{"formula": "hexagonal BaNi2Si", "sg": "P63/mmc", "case": "neutral vacancy on the nickel sublattice (V_Ni), 32-atom supercell, referenced to the pure elements", "xc": "GGA-PBEsol", "formation energy [eV]": 1.09}